Simulation summary

| Formula | Space group | Method | Result |
|---|---|---|---|
| Li3FeNbO5 | Cm | HSE | V/N 9.6 Å³/atom |
| Pd4Ge | I4/m | GGA-PBE | E_form -0.33 eV per atom |
| ThCr2Si2-type BaRu2As2 | - | r²SCAN | ρ_calc 7.57 g/cm3; cohesive energy 4.89 eV per atom; electronic DOS g(EF) 0.34 per eV per atom |
| O4N3H9S2 | P1 | r²SCAN | ρ_calc 1.60 g/cm3; energy above the lowest-energy combination of other phases 146 meV/atom; cohesive energy 3.55 eV per atom |